Calculated properties

PBEsol on HSE06 geometries predicts that an Al atom occupying a Zr lattice site adjacent to an O vacancy in ordered Hf₀.₅Zr₀.₅O₂ (Pc, no. 7) (polar orthorhombic phase, Hf and Zr in alternate (001) planes, charge +2, spin 1/2, on the O site with 2 Hf and 2 Zr at a mean 2.19 Å, about C1 symmetry, nucleus: Zr with 7 O at 2.04 to 2.51 Å, 2.51 Å from the atom with the most spin) (remark: the isotropic part is numerically unsure by about 3 MHz; the isotropic part lacks core polarization) has an isotropic ⁹¹Zr hyperfine coupling a of 4.47 MHz.
PBEsol on HSE06 geometries predicts that a Cu atom occupying a Zr lattice site in monoclinic ZrO₂ (P2₁/c, no. 14) (charge +1, spin 1, about C1 symmetry, nucleus: Zr with 7 O at 2.07 to 2.19 Å, 4.46 Å from the atom with the most spin) (remark: hardly checked against measurements for such a metal; a lower, rearranged state exists; the isotropic part is numerically unsure by about 3 MHz; the isotropic part lacks core polarization) has an isotropic ⁹¹Zr hyperfine coupling a of 5.70 MHz.